DFT results

## Ni2RhSe6 (C2/m)
r2SCAN+rVV10 results
interband ε2 at 0.5 eV: 48
interband ε2 at 0.75 eV: 46
interband ε2 at 1 eV: 41
interband ε2 at 1.25 eV: 34
interband ε2 at 1.5 eV: 30
interband ε2 at 2 eV: 19

## Ti2CTe (R3m)
DFT (r2SCAN) results
shortest Ti–C distance: 2.17 Å
shortest Ti–Te distance: 2.81 Å